Simulation summary

Task: estimate the PBE result for the neutral Ge vacancy in chalcopyrite magnesium germanium diphosphide (32-atom simulation cell).
Answer: mean outward NN displacement Δr around the defect -0.697 Å and displacement d_max of the most displaced host atom 1.705 Å

Q: What does PBEsol give for the neutral N vacancy in δ-tungsten mononitride (36-atom simulation cell)?
A: The mean outward NN displacement Δr around the defect is -0.028 Å and the displacement d_max of the most displaced host atom is 0.060 Å.

Task: estimate the PBE+D3(BJ) result for a neutral S vacancy in WSTe (space group P-6m2) (under -1.2% of biaxial strain in the (0001) plane, 24-atom cell).
Answer: mean outward NN displacement Δr around the defect -0.025 Å and displacement d_max of the most displaced host atom 0.033 Å

Q: What does r2SCAN give for the neutral Ge vacancy in GeSi2C2Sn (space group Cm) (36-atom simulation cell)?
A: The mean outward NN displacement Δr around the defect is -0.207 Å and the displacement d_max of the most displaced host atom is 0.401 Å.

Task: estimate the PBEsol result for the neutral S vacancy in Pb2SSe (space group R-3m) (biaxially strained by +1.5% in the (0001) plane ({111} in cubic notation), cell of 28 atoms).
Answer: mean outward NN displacement Δr around the defect -0.012 Å and displacement d_max of the most displaced host atom 0.072 Å

Task: estimate the LDA result for the neutral Sb vacancy (site 1 of 5) in Ga6AsSb5 (space group P3m1) (36-atom simulation cell).
Answer: mean outward NN displacement Δr around the defect -0.425 Å and displacement d_max of the most displaced host atom 0.589 Å

Q: What does r2SCAN give for the neutral N vacancy (next to 1 Mg and 3 Ru) in MgRuN2 (space group R3m) (28-atom simulation cell)?
A: The mean outward NN displacement Δr around the defect is 0.332 Å and the displacement d_max of the most displaced host atom is 0.493 Å.

Task: estimate the LDA result for the neutral C vacancy (site 4 of 6) in TaSiC2 (space group P3m1) (36-atom simulation cell).
Answer: mean outward NN displacement Δr around the defect 0.215 Å and displacement d_max of the most displaced host atom 0.537 Å